Calculated properties

crystal  space group  theory  result
monoclinic C6H5Br3Se  C2/c  r2SCAN+rVV10  electron density of states mass 1.1 m_e; effective density of conduction states at 300 K 3e+19 per cm³; distance to the next conduction band 0.00 eV; hole mass 0.59 m_e; hole density of states mass 1.9 m_e; effective density of valence states at 300 K 6.6e+19 per cm³
rhombohedral CaMgTe2  R-3m  r2SCAN+rVV10  electron density of states mass 1.1 m_e; effective density of conduction states at 300 K 2.8e+19 per cm³; distance to the next conduction band 0.07 eV; hole mass 0.57 m_e; hole density of states mass 0.71 m_e; effective density of valence states at 300 K 1.5e+19 per cm³
tetragonal GeMoO6Sc  P4_2nm  r2SCAN+U  electron density of states mass 12 m_e; effective density of conduction states at 300 K 1e+21 per cm³; distance to the next conduction band of its spin 0.02 eV; hole mass 6.6 m_e; hole density of states mass 11 m_e; effective density of valence states at 300 K 9.6e+20 per cm³
trigonal LiNaSe4Ta2  P-3m1  DFT (r2SCAN)  electron density of states mass 1.8 m_e; effective density of conduction states at 300 K 6.3e+19 per cm³; distance to the next conduction band 0.65 eV; hole mass 0.69 m_e; hole density of states mass 0.68 m_e; effective density of valence states at 300 K 1.4e+19 per cm³